According to r2SCAN+U, molybdenum pentoxide (Mo₂O₅) [C2/c, no. 15] has a largest site-resolved magnetic moment of 0.64 μB, a magnetic polarization J of 0.29 T, an abs(P(E_F)) of 100 % and an energy change from FM to the most stable non-FM ordering of 7 meV per magnetic atom.

According to r2SCAN+rVV10, Cs₂MgTe₂O₆ [R3̄m, no. 166] has a mass per unit volume of 5.20 g/cm³, an energy relative to competing phases of 28 meV/atom and an E_coh of 4.09 eV per atom.